[r²SCAN] LiScPdGe [P-43m]: density = 5.872 g/cm³, mean distance to the nearest neighbour = 2.645 Å, lattice constant a = 6.392 Å
[HSE06] cubic Cs2NaCoC6N6 [Fm-3m, cubic], +1.2% isotropic strain within the (001) plane: density = 2.494 g/cm³, mean distance to the nearest neighbour = 1.627 Å, shortest distance from Cs to its first shell of neighbours = 3.898 Å, longest distance from Cs to its first shell of neighbours = 4.013 Å, strain normal to the (001) plane = -0.437 %
[r²SCAN] Fe7Cu [Fm-3m]: density = 7.873 g/cm³, mean distance to the nearest neighbour = 2.568 Å, lattice constant a = 7.265 Å, mean distance from the Cu site to its 12 nearest neighbours = 2.568 Å
[r²SCAN] orthorhombic Ga4Al3N2As5 [Imm2, orthorhombic]: density = 4.793 g/cm³, mean distance to the nearest neighbour = 2.267 Å, lattice constant a = 3.767 Å, lattice constant b = 3.803 Å, lattice constant c = 36.88 Å, mean distance from the N site to its 4 nearest neighbours = 2.102 Å
[PBEsol] Zr3ZnP [Cmcm]: density = 6.405 g/cm³, mean distance to the nearest neighbour = 2.574 Å, lattice constant a = 3.914 Å, lattice constant b = 10.25 Å, lattice constant c = 9.564 Å, mean distance from the Zn site to its 8 nearest neighbours = 2.891 Å
[r²SCAN] cubic MnTaMoIr [F-43m, cubic] (remark: doubtful): density = 14.22 g/cm³, mean distance to the nearest neighbour = 2.709 Å, lattice constant a = 6.255 Å, mean distance from the Mn site to its 8 nearest neighbours = 2.709 Å
[PBEsol] cubic TiMnFePt [F-43m, cubic], +0.75% isotropic strain within the (001) plane: density = 10.91 g/cm³, mean distance to the nearest neighbour = 2.596 Å, shortest distance from Pt to its first shell of neighbours = 2.596 Å, longest distance from Pt to its first shell of neighbours = 2.596 Å, strain normal to the (001) plane = -1.081 %
[HSE06+D3] Xe [Fm-3m], started as R-3m: density = 3.011 g/cm³, mean distance to the nearest neighbour = 4.678 Å, lattice constant a = 6.616 Å, shortest distance from Xe to another atom = 4.678 Å [experiment: a = 6.25 Å (fcc); Xe (solid, Fm-3m): density = 3560 kg/m³ (solid)]
[r²SCAN] rhombohedral Pb7Se5Te2 [R3m, rhombohedral]: density = 6.199 g/cm³, mean distance to the nearest neighbour = 2.901 Å, lattice constant a = 4.260 Å, lattice constant c = 107.4 Å, mean distance from the Pb site to its 4 nearest neighbours = 3.071 Å
[r²SCAN] MgCu2In2S5 [Cc]: density = 4.183 g/cm³, mean distance to the nearest neighbour = 2.354 Å, lattice constant a = 6.785 Å, lattice constant b = 19.73 Å, lattice constant c = 6.784 Å, β of the conventional cell = 108.8 °
[r²SCAN] trigonal CaLaAu2Pb2 [P-3m1, trigonal]: density = 10.41 g/cm³, mean distance to the nearest neighbour = 2.985 Å, lattice constant a = 4.851 Å, lattice constant c = 7.725 Å, mean distance from the Au site to its 3 nearest neighbours = 2.816 Å
[r²SCAN] rhombohedral Pt3CuGe6 [R-3m, rhombohedral]: density = 10.27 g/cm³, mean distance to the nearest neighbour = 2.561 Å, lattice constant a = 4.082 Å, lattice constant c = 36.45 Å, mean distance from the Ge site to its first shell of neighbours = 2.794 Å
[r2SCAN+D3(BJ)] monoclinic C2H4Sb4 [Cc, monoclinic], external pressure of 1.5 GPa: density = 5.116 g/cm³, mean distance to the nearest neighbour = 1.673 Å, shortest distance from Sb to its first shell of neighbours = 1.802 Å, longest distance from Sb to its first shell of neighbours = 3.061 Å, change in volume = -16.23 %
[PBEsol] FeNiAu2 [P4mm]: density = 15.02 g/cm³, mean distance to the nearest neighbour = 2.553 Å, lattice constant a = 2.782 Å, lattice constant c = 7.264 Å, mean distance from the Au site to its 12 nearest neighbours = 2.806 Å
[r²SCAN] tetragonal CrRuIr2 [P4/mmm, tetragonal] (remark: doubtful): density = 16.21 g/cm³, mean distance to the nearest neighbour = 2.687 Å, lattice constant a = 3.813 Å, lattice constant c = 3.787 Å, mean distance from the Cr site to its 12 nearest neighbours = 2.690 Å
[r²SCAN] tetragonal Sc4BAs2 [I4/mmm, tetragonal]: density = 4.103 g/cm³, mean distance to the nearest neighbour = 2.394 Å, lattice constant a = 4.435 Å, lattice constant c = 14.01 Å, mean distance from the As site to its 9 nearest neighbours = 3.019 Å
[r²SCAN] rhombohedral Mg3S2Se [R3m, rhombohedral]: density = 2.507 g/cm³, mean distance to the nearest neighbour = 2.470 Å, lattice constant a = 4.082 Å, lattice constant c = 29.75 Å, mean distance from the Mg site to its 4 nearest neighbours = 2.494 Å
[r²SCAN] orthorhombic ordered InAs0.25Sb0.75 [Amm2, orthorhombic]: density = 5.568 g/cm³, mean distance to the nearest neighbour = 2.748 Å
[r²SCAN] orthorhombic Zr2CoRh [Cmmm, orthorhombic]: density = 8.546 g/cm³, mean distance to the nearest neighbour = 2.742 Å, lattice constant a = 6.519 Å, lattice constant b = 13.13 Å, lattice constant c = 3.126 Å, mean distance from the Co site to its 8 nearest neighbours = 2.762 Å
[r²SCAN] trigonal YNi2O6 [P-31m, trigonal]: density = 5.129 g/cm³, mean distance to the nearest neighbour = 1.889 Å, lattice constant a = 4.810 Å, lattice constant c = 4.883 Å, mean distance from the Ni site to its 6 nearest neighbours = 1.841 Å
[PBEsol] tetragonal Hg2Cd5S7 [I-4m2, tetragonal]: density = 5.660 g/cm³, mean distance to the nearest neighbour = 2.527 Å, lattice constant a = 4.133 Å, lattice constant c = 40.80 Å, mean distance from the Cd site to its 4 nearest neighbours = 2.523 Å
[r²SCAN] tetragonal TiNi2Zn3 [P4/mmm, tetragonal]: density = 7.838 g/cm³, mean distance to the nearest neighbour = 2.525 Å, lattice constant a = 2.765 Å, lattice constant c = 10.01 Å, mean distance from the Ti site to its 12 nearest neighbours = 2.768 Å
[r²SCAN] tetragonal PbBi2Ta2O9: density = 9.875 g/cm³, mean distance to the nearest neighbour = 2.111 Å, lattice constant a = 3.918 Å, lattice constant c = 24.78 Å, mean distance from the Pb site to its 12 nearest neighbours = 2.779 Å [experiment: c = 25.4 Å (tetragonal)]
[HSE06] cubic ordered Ba0.25Ca0.75O [Pm-3m, cubic]: density = 4.150 g/cm³, mean distance to the nearest neighbour = 2.524 Å, lattice constant a = 5.049 Å, mean distance from the Ba site to its 6 nearest neighbours = 2.524 Å
[r²SCAN] tetragonal Ta4Nb3 [I4/mmm, tetragonal]: density = 13.16 g/cm³, mean distance to the nearest neighbour = 2.860 Å, lattice constant a = 3.308 Å, lattice constant c = 23.11 Å, mean distance from the Nb site to its 8 nearest neighbours = 2.861 Å
[r2SCAN+rVV10] Mo3S5Te [P3m1]: density = 5.564 g/cm³, mean distance to the nearest neighbour = 2.455 Å, lattice constant a = 3.267 Å, lattice constant c = 18.59 Å, mean distance from the Mo site to its first shell of neighbours = 2.418 Å
[r²SCAN] RhCu3Pd2 [P4/mmm]: density = 10.64 g/cm³, mean distance to the nearest neighbour = 2.616 Å, lattice constant a = 2.723 Å, lattice constant c = 10.66 Å, mean distance from the Cu site to its 12 nearest neighbours = 2.654 Å
[r²SCAN] orthorhombic CrSi [P2_12_12_1, orthorhombic]: density = 5.616 g/cm³, mean distance to the nearest neighbour = 2.284 Å, lattice constant a = 4.558 Å, lattice constant b = 4.558 Å, lattice constant c = 4.559 Å, mean distance from the Si site to its 13 nearest neighbours = 2.616 Å [experiment: CrSi (cubic, P213): density = 5.43 g/cm³ (theoretical density)]
[r²SCAN] cubic Ag2Sn3Pb [Pn-3m, cubic]: density = 8.222 g/cm³, mean distance to the nearest neighbour = 2.945 Å, lattice constant a = 6.802 Å, mean distance from the Ag site to its 8 nearest neighbours = 2.945 Å
[HSE06] trigonal Pb2NiF6 [P-3m1, trigonal]: density = 8.060 g/cm³, mean distance to the nearest neighbour = 2.133 Å, lattice constant a = 5.727 Å, lattice constant c = 4.258 Å, mean distance from the Pb site to its 12 nearest neighbours = 2.756 Å
[PBEsol] cubic BaYPt4 [F-43m, cubic]: density = 14.43 g/cm³, mean distance to the nearest neighbour = 2.887 Å, lattice constant a = 7.738 Å, mean distance from the Y site to its 16 nearest neighbours = 3.243 Å
[PBEsol] rhombohedral LaLuO3 [R-3c, rhombohedral]: density = 8.274 g/cm³, mean distance to the nearest neighbour = 2.213 Å, lattice constant a = 5.940 Å, lattice constant c = 14.26 Å, mean distance from the Lu site to its 6 nearest neighbours = 2.189 Å